Mn<sub>2</sub>Rh<sub>3</sub>Sb (P-3m1) by PBEsol+DMFT → maximum long-time d-shell magnetic moment in the paramagnetic phase 3.959 Bohr magnetons, max. d-shell μ<sub>inst</sub> 4.055 Bohr magnetons
Ti<sub>4</sub>Hf<sub>3</sub>C<sub>3</sub>N<sub>4</sub> (I4mm), O substituting for N (site 2 of 4), 25% O doping by PBEsol+DMFT → maximum long-time d-shell magnetic moment in the paramagnetic phase 0.130 Bohr magnetons, max. d-shell μ<sub>inst</sub> 1.503 Bohr magnetons
TiPtAl (P6<sub>3</sub>/mmc), Ge substituting for Al, substituted fraction x = 1/12 by PBEsol+DMFT → maximum long-time d-shell magnetic moment in the paramagnetic phase 0.247 Bohr magnetons, max. d-shell μ<sub>inst</sub> 1.623 Bohr magnetons
BaVSn<sub>2</sub>F<sub>8</sub> (P-1) by PBEsol+DMFT → maximum long-time d-shell magnetic moment in the paramagnetic phase 2.970 Bohr magnetons, max. d-shell μ<sub>inst</sub> 3.005 Bohr magnetons
Mo<sub>4</sub>WAl (C2/m) by PBEsol+DMFT → maximum long-time d-shell magnetic moment in the paramagnetic phase 0.059 Bohr magnetons, max. d-shell μ<sub>inst</sub> 1.745 Bohr magnetons, quasiparticle mass enhancement 1.078
TiCrAl<sub>6</sub> (P4/mmm), neutral missing Ti atom, 32-site supercell by PBEsol+DMFT → maximum long-time d-shell magnetic moment in the paramagnetic phase 1.918 Bohr magnetons, max. d-shell μ<sub>inst</sub> 2.656 Bohr magnetons
FeNi5 (Cmmm), (010) surface, 10.4 Å film by PBEsol+DMFT → maximum long-time d-shell magnetic moment in the paramagnetic phase 2.449 Bohr magnetons, max. d-shell μ<sub>inst</sub> 2.697 Bohr magnetons
Fe<sub>9</sub>PtNi<sub>2</sub> (P4/mmm) by PBEsol+DMFT → maximum long-time d-shell magnetic moment in the paramagnetic phase 2.154 Bohr magnetons, max. d-shell μ<sub>inst</sub> 2.543 Bohr magnetons
ordered MoS<sub>0.5</sub>SeTe<sub>0.5</sub> (P-6m2) by PBEsol+DMFT → maximum long-time d-shell magnetic moment in the paramagnetic phase 0.037 Bohr magnetons, max. d-shell μ<sub>inst</sub> 1.764 Bohr magnetons
ordered Mg<sub>0.25</sub>Zn<sub>0.75</sub>O (C2/m), Ni substituting for Zn (site 2 of 2), 8.33% Ni doping by PBEsol+DMFT → maximum long-time d-shell magnetic moment in the paramagnetic phase 1.911 Bohr magnetons, max. d-shell μ<sub>inst</sub> 1.936 Bohr magnetons
MoPO4 (Cmcm, no. 63) by PBEsol+DMFT (remark: not the ground state) → maximum long-time d-shell magnetic moment in the paramagnetic phase 2.844 Bohr magnetons, max. d-shell μ<sub>inst</sub> 2.990 Bohr magnetons
Cs<sub>2</sub>MnBr<sub>6</sub>, (111) thin film, about 12 Å thick, orientation given in the ordered crystal's axes, with thallium in place of the outermost cesium by PBEsol+DMFT → maximum long-time d-shell magnetic moment in the paramagnetic phase 3.355 Bohr magnetons, max. d-shell μ<sub>inst</sub> 3.562 Bohr magnetons